{"compound": "Ti2FeAl", "space_group": "P4/mmm, tetragonal", "method": "r2SCAN", "net moment [μB/atom]": 0.1}